Simulation summary

[HSE06] monoclinic MgSbSe2I (C2/m), (100)-oriented surface, 13.2 Å film: calculated E_g (direct) = 1.660 eV
[HSE06] orthorhombic SnCd2O4: calculated E_g (direct) = 2.110 eV